{"formula": "Fe2BiSbO8", "sg": "Immm", "xc": "LDA+U", "remark": "not the ground state; doubtful: it includes the strain energy of another functional's geometry", "mixing enthalpy with respect to Cmmm FeBiO₄ and Cmmm FeSbO₄ [meV/atom]": 5.715}